Calculated properties

r²SCAN predicts that silver impurity at the CSL Σ3 (112)[11̄0] symmetric tilt boundary in face-centred cubic rhodium (solute swapped for a Rh atom 0.5 Å from the plane of the boundary, one per 0.71 nm² of boundary area) (remark: this method missed its lab check) has an energy of the segregated solute minus that of the solute on a substitutional site in bulk Rh of -0.23 eV.